Simulation summary

The point defect Fe(Co) (site 2 of 3) in Co3RuSr2Ge4 (C222) (1 in 9) was studied in HSE06, where its density of states within about 0.4 eV of the Fermi level equals 0.290 states/eV per atom.

The point defect Ta(Ti) in MoTi2Ge6 (C222) (1 in 8) was studied in PBEsol, where its density of states within about 0.4 eV of the Fermi level equals 0.365 states/eV per atom.

The point defect Hf(Sc) in Al2Ag3Sc (P6_3/mmc) (1 in 6) was studied in mBEEF, where its density of states within about 0.4 eV of the Fermi level equals 0.364 states/eV per atom.

Within PBEsol, Al5GaNi6 (Cmmm) is found to have a density of states within about 0.4 eV of the Fermi level of 0.446 states/eV per atom, a shear modulus (Hill average) of 76.09 GPa, a Young's modulus (Hill average) of 199.3 GPa, a Poisson's ratio (Hill average) of 0.310, a longitudinal speed of sound in a polycrystal of 6.484 km/s and a transverse speed of sound in a polycrystal of 3.405 km/s.

Within r²SCAN, the point defect N(B) (3-fold site) in Fe2CrMgB4 (Pmmm) (1 in 16) (remark: doubtful: the cells may be in different spin or electronic states, so their differences needn't come from the stated change) is found to have a density of states within about 0.4 eV of the Fermi level of 0.418 states/eV per atom, a spin polarisation near the Fermi level of -6.75 % and a net spin moment of the cell of 20.97 μB.

CaLaInSn (F-43m) was studied in vdW-DF3-opt1, where its density of states within about 0.4 eV of the Fermi level equals 0.702 states/eV per atom.

Within PBEsol, the point defect Ga(Si) (site 1 of 3) in Pt3FeY2Si4 (C222) (1 in 12) (remark: doubtful: the average over energy may be far from the value at the Fermi level itself, and can even change the other way) is found to have a density of states within about 0.4 eV of the Fermi level of 0.451 states/eV per atom.

The point defect V(Zn)^× (next to 8 Sc and 6 Zn) in Zn3Sc4Si (R-3m) (32-atom cell) was studied in HSE06, where its density of states within about 0.4 eV of the Fermi level equals 0.557 states/eV per atom.

Within OFR2, the point defect V(Ag)^× (next to 4 Ag and 6 Al) in Al7Ag5Y (C2) (26-atom cell) is found to have a density of states within about 0.4 eV of the Fermi level of 0.275 states/eV per atom.

Cu4AgNiCo6 (Cm) was studied in r²SCAN+rVV10, where its density of states within about 0.4 eV of the Fermi level equals 0.739 states/eV per atom, its spin polarisation near the Fermi level equals -62.50 % and its largest spin moment on one atom equals 1.999 μB.

Within r²SCAN, Al4Ag6Ni5Cu (Fmm2) is found to have a density of states within about 0.4 eV of the Fermi level of 0.475 states/eV per atom and an energy of mixing from Cu3Ag3Al2 and Ni3Ag3Al2 in the Pmm2 structure of -5.448 meV/atom.

Within SCAN+rVV10, the point defect V(Ti)^× in SnTi2N (P6_3/mmc) (32-atom cell) is found to have a density of states within about 0.4 eV of the Fermi level of 0.598 states/eV per atom.

Within r²SCAN+D3(BJ), GaPdRhMg (F-43m) is found to have a density of states within about 0.4 eV of the Fermi level of 0.365 states/eV per atom.

Mn3Nb2Ge (R-3m) was studied in HSEsol, where its density of states within about 0.4 eV of the Fermi level equals 0.513 states/eV per atom, its spin polarisation near the Fermi level equals -11.88 % and its largest spin moment on one atom equals 2.934 μB.

The point defect Br(N) (site 1 of 2) in hexagonal ditantalum nitride (P-31m) (1 in 9) was studied in PBEsol, where its density of states within about 0.4 eV of the Fermi level equals 0.525 states/eV per atom.

Ta3Zr2Ge4 (P2_1/c) was studied in r²SCAN, where its density of states within about 0.4 eV of the Fermi level equals 0.348 states/eV per atom.